According to DFT (PBE), B1 Co4 Y1 (P6/mmm, No. 191) has a total magnetic moment per atom of 0.63 μB/atom. As measured, it has a saturation moment per atom of 0.443 μB.

According to DFT (PBEsol), Fe6 Ni1 Pd1 (P4/mmm, No. 123) has a total magnetic moment per atom of 2.10 μB/atom.